r2SCAN meta-GGA run on Ag2 In1 Zr1 (Fm-3m) finished: volume = 19.3 A^3/atom